DFT results

A Zn atom (bonded to 5 O at 1.99 to 2.19 Å) (the higher in coupling of 2 such) in InGaZnO4 (amorphous, low density, 5.24 g/cm³) (quenched structure 5, no defects) was studied in DFT-r2SCAN (remark: such values missed their lab check; a learned potential made the glass), where its quadrupole coupling C_Q of ⁶⁷Zn equals 19.5 MHz and its field-gradient asymmetry η equals 0.73.